Crystal & Space group & Case & Functional & Remark & Result \\
\hline
w-aluminum nitride & - & vacancy on the Al sublattice paired with Ca on the Al site (VAl–CaAl), spin state with total moment 1 μB for defect charge -1 and 2 μB for defect charge -2, metastable form of the defect at charge -1 & hybrid DFT (HSE06) & may be a broken-symmetry spin state; the pair isn't bound at some charges & (-1/-2) thermodynamic transition level above the valence band edge 2.10 eV; (-1/-2) thermodynamic transition level below the conduction band edge 3.49 eV \\
amorphous In-Ga-Zn oxide (In:Ga:Zn = 2:3:1) & - & Ga atom (neighbours O at 1.89, 1.92, 1.96 and 2.01 Å; H at 1.67 Å; nearest metal In at 3.13 Å; 1.67 Å from the defect) at interstitial H (charge -1; as H on metal; nearest metals Ga at 1.7 Å, In at 1.9 Å, Ga at 2.8 Å, Ga at 3.0 Å and Ga at 3.0 Å) & r2SCAN ΔSCF & not checked against measurements; a learned potential made the glass; usually not the lowest form at this charge; without the cell's charged background, about 0.2 eV higher per unit of positive charge & core-electron binding energy shift ΔCEBE of Ga 2p from the Ga mean in the defect-free film 0.06 eV \\
W_3 on clean IrO$_{2}$(110) & - & minimum-energy configuration found, non-reacted with the surface & RPBE & the same calculation in r2SCAN+rVV10 missed its lab check; may include a change of the surface itself; rests on an intact structure that is metastable against reacting with the surface; the thin slab distorts & energy per atom relative to the bulk metal 1.44 eV; energy released per atom on forming the adsorbed cluster from free gas-phase atoms (positive if exothermic) 6.21 eV \\
the reaction Ta(N(CH3)2)5(NH2)* → Ta(HN(CH3)2)(N(CH3)2)4(NH)* on N-terminated ε-TaN(10-11) & - & - & RPBE//rev-vdW-DF2 & this method puts whole depositions too far uphill & reaction energy at infinite separation of the adsorbed species -0.64 eV \\
baddeleyite (zirconia) & - & Si on the Zr site paired with Mg on the Zr site (SiZr–MgZr), charge -1, spin 1/2, about C1 symmetry, nucleus: Zr with 7 O at 2.04 to 2.30 Å, 2.15 Å from the atom with the most spin & DD-PBE0 on HSE06 geometries & this charge is never the stable one; the isotropic part lacks core polarization & ⁹¹Zr anisotropic hyperfine coupling constant b (A∥ = a + 2b) -0.59 MHz \\
β-Si3N4(10-10) with 4.5 NH2 and 4.5 NH per nm² & - & etch step (*N)3Si(NH2) + HCl(g) → (*N)2SiCl(NH2) + *NH (HCl breaking the Si-N back bond), 1.32 nm² cell & HSE06-D3(BJ)//r2SCAN+rVV10 with a CCSD(T) cluster correction & r2SCAN+rVV10 missed its lab check on barriers; a higher saddle may lie on the way; the saddle covers only a later part of the step & transition state energy E$_{TS}$ referenced to the free reactants 0.95 eV \\
non-polar orthorhombic (Pbcn) HfO2 with Sr on 6.25% of the cation sites and compensating vacancies on 3.12% of the O sites, with the dopants filling adjacent cation planes in turn, normal to the polar phase's c axis & - & no applied stress or strain, modeled with a Hf$_{30}$Sr$_{2}$O$_{62}$ cell & r2SCAN+rVV10 & not checked against measurements & energy relative to the polar orthorhombic Pca2_1 phase 85.2 meV per formula unit \\
interstitial F beneath the mixed Si/Ti-terminated (131) surface of C54 TiSi$_{2}$ & - & axes a < b < c, the most weakly bound atom of an adsorbed layer of 9.5 F atoms/nm² (7 per cell), with the others left on the surface, most stable site up to 2.15 Å deep & rev-vdW-DF2 & metastable, as a structure with a displaced host atom lies over 1 eV lower & Δr$_{max}$ of the host atoms (due to all F in the cell) 0.62 angstrom; lattice distortion energy of the host per cell, induced by all F atoms together 2.42 eV \\
adsorbate-free Cu(111) & - & band of the C-C stretch of CH bonded to two C (mixed with the C-C stretch of CH bonded to two C and Cu; the 2nd highest in wavenumber of 3 such; one mode per cell) at the reacting site after the step aniline → NHPh* + H* (aniline dissociates at a bond to H), 0.9 nm² surface cell & DFT (PBEsol) & not checked against measurements; the product may have lower forms & IR intensity per cell from the dynamic dipole normal to the surface 0.1 km/mol \\
B-doped InGaZnO$_{4}$ (R3m, 11.1% of In sites substituted, 1.4×10²¹ cm⁻³) & - & Ga and Zn on separate crystal planes, periodically arranged neutral dopants, cell fixed to the undoped r2SCAN one, site point group m, spin-orbit interaction omitted & LAK on r2SCAN geometries & not checked against measurements; another form is close in energy, and other methods may prefer it & doping-induced valence band edge shift (aligned at the host cores) 0.031 eV; valence-band-edge spectral weight after doping 96 %; projection of the VBM state onto B 0.0 %; CBM shift upon doping, with host-core alignment -0.039 eV; band-unfolding weight of the CBM state 94 %; B character at the bottom of the conduction band 0.7 % \\
reaction HCOOH* → HCO* + OH* on Mo(110) precovered with 1.1 PhMe per nm² & - & supercell area of 1.75 nm² & RPBE//rev-vdW-DF2 & not checked against measurements & reaction energy at infinite separation of the adsorbed species -1.37 eV \\
Ti on Ni's site in amorphous Ni50Ta50 & - & mean over sites & PBEsol on r2SCAN geometries & not checked against measurements; a learned potential made the glass; some hops end in hardly any well; only 1 site gave a value; sites were chosen for an easy hop of the host's atom & barrier to jump into a neighbouring Ni vacancy 2.76 eV \\
low quartz (silica) & - & interstitial Cu atom paired with B on the Si site (Cu$_{\mathrm{i}}$–B$_{\mathrm{Si}}$), net spin moment: 1 μB for charge +1, 0 μB for charge 0 & r2SCAN + one-dimensional multiphonon theory with HSE06 coupling & depends on where the coupling is taken; such values missed their lab check badly, and real capture can be far faster & hole trapping cross-section at 300 K, direct multiphonon mechanism, trap charge 0 before capture 8.5e-17 cm² \\
wurtzite gallium nitride & P6$_{3}$mc & Cd on the Ga site paired with Cd on the Ga site (CdGa–CdGa), charge +1, spin 3/2, about C1 symmetry, nucleus: Ga with 4 N at 1.94 to 1.95 Å, 3.85 Å from the atom with the most spin, mean of 2 alike & DD-PBE0 on HSE06 geometries & - & e²qQ/h for ⁶⁹Ga 7.88 MHz; spin-up minus spin-down electron count in the atom's Voronoi cell -0.002 electrons \\
ZrCl$_{4}$ adsorbed on the clean GaSb(110) surface & - & adsorbed without dissociation, 0.63/nm² & RPBE-D3//r2SCAN+rVV10 & the same calculation in r2SCAN+rVV10 missed its lab check & E$_{ads}$ (negative for stable adsorption) -0.89 eV \\
amorphous InGaZnO$_{4}$ with 6.9 × 10¹⁴ OH groups/cm² & - & reaction O-H* + In(NMe2)3 → O-In(NMe2)2* + HNMe2 (first ligand exchange), cell area 1.16 nm² & transition-state theory on r2SCAN+rVV10 & this method missed its lab check on barriers; a barrierless path may exist; a higher saddle may lie on the way; a lower path may exist; one patch of a glass that a learned potential made; the products lie above the transition state & base-10 log of the elementary-step rate constant, in s⁻¹, from the adsorbed initial state at 100 °C 3.8; base-10 log of the elementary-step rate constant, in s⁻¹, from the adsorbed initial state at 200 °C 5.7; base-10 log of the elementary-step rate constant, in s⁻¹, from the adsorbed initial state at 300 °C 7.0; base-10 log of the elementary-step rate constant, in s⁻¹, from the adsorbed initial state at 400 °C 7.9 \\
CH$_{3}$O(a) → CH$_{3}$(a) + O(a) on the Al-terminated (100) face of NiAl & - & - & rev-vdW-DF2 & this method missed its lab check & activation energy (E$_{a}$) relative to the adsorbed reactant state 1.56 eV \\
hydrogenated a-SiC containing 42 atom % H (Si$_{40}$C$_{44}$H$_{60}$ supercell) & - & reaction Si-C + HBr → Si-Br + H-C of one molecule with one Si-C bond, lowest obtained in a survey of bonds of the same type & r2SCAN+rVV10 & barely checked against measurements; the glass is a bond-switching model; probably about 0.2 eV too low, to judge by coupled cluster on molecules & E(TS) − E(free molecule) − E(empty glass) 0.48 eV \\
hydroxylated monoclinic HfO$_{2}$($\bar{1}$11) with terminal and bridging OH densities of 2.3 and 2.3 nm⁻² respectively & - & band of the bend of OH bonded to two Hf (the 5th highest in wavenumber of 5 such; one mode per cell) at the reacting site after the step O-H* + TiCl4 → O-TiCl3* + HCl, 1.3 nm² surface cell & r2SCAN+rVV10 & not checked against measurements; the product may have lower forms & IR intensity per cell from the dynamic dipole normal to the surface 3.5 km/mol \\
tungsten disilicide & I4/mmm & freestanding 4.09 nm thick membrane with (110) surface orientation, made, 18-layer slab at 300 K, current in the [1$\bar{1}$0] direction & DFT (r2SCAN) & not checked against measurements & ballistic conductance per unit width 10.9 G₀/nm; ballistic conductance normalised to cross-sectional area 0.207 ×10¹⁵ S/m²; ballistic conductance per unit area normalised by its bulk value 1.58; (σ/τ)/(σ/τ)_bulk at equal constant τ 0.854 \\
alpha-alumina & R$\bar{3}$c & interstitial F atom (F$_{\mathrm{i}}$), charge state +1 & DFT (r2SCAN) & - & on-site spring constant k$_{min}$ of fluorine in the most compliant direction 5.4 eV/Å²; intermediate principal value of the onsite force-constant tensor Φ$_{ii}$ of the fluorine atom 11.5 eV/Å²; on-site force constant of F along the stiffest direction 20.3 eV/Å² \\
elementary step *SiCH3 → *CH3 + *Si on the Co/Si-terminated (110) facet of CoSi2 & - & - & rev-vdW-DF2 & this method missed its lab check & activation energy (E$_{a}$) relative to the adsorbed reactant state 1.53 eV \\
a shorted capacitor of monoclinic (P21/c) HfO2 (001) between O-ended IrO2(100) electrodes & - & 8 cation planes thick, clamped to the polar phase's lattice, twofold axis a along the polar phase's long axis, rutile IrO2 strained to fit the film, abrupt single-domain model & r2SCAN+rVV10 & the same calculation in HSE06 missed its lab check; the electrode is strained by up to 5.1%; an electrode reconstructed & (φ$_{n}$,top + φ$_{n}$,bottom)/2 2.72 eV; valence band offset to the electrode Fermi level, averaged over both interfaces 1.90 eV \\
gallium on the hafnium site near the interface of a-HfO$_{2}$ on a-InGa$_{3}$Zn$_{2}$O$_{8}$ & - & 0.8 Å from interface 2 in a-HfO$_{2}$, coordinated by 6 O & hybrid DFT (HSE06) & one site in one model; a metastable level; involves a charge at which the stack's own anions bond to each other; this method missed its lab check; includes rebonding & ΔQ (+1/0) 9.3 amu^½ Å \\